Simulation summary

Within optB88-vdW, CsLi2SbBr6 in R-3 is found to have a lowest zone-centre optic mode frequency (negative when imaginary) of 33.49 1/cm. ordered Zr₀.₅Ti₀.₅Zn₂ in Pmmm was studied in SevenNet-l3i5 (machine-learned potential), where its lowest zone-centre optic mode frequency (negative when imaginary) equals 82.55 1/cm. SrAuP in P-6m2 was studied in GGA-PBEsol, where its lowest zone-centre optic mode frequency (negative when imaginary) equals 48.31 1/cm. Sc₂Ni₂Sn in Immm was studied in GGA-PBEsol, where its lowest zone-centre optic mode frequency (negative when imaginary) equals 90.07 1/cm.